Calculated properties

Q: What does MS-B86bl give for Sr3CaHg2Ge2 [P-4m2]?
A: The excess enthalpy over a mechanical mixture of Fm-3m Sr2HgGe and Fm-3m Ca2HgGe is 8.161 meV/atom.